Calculated properties

At the r²SCAN level, Pr2AuP2O (C2/m) shows a states at Fermi level with spin-orbit coupling of 0.06 per eV per atom.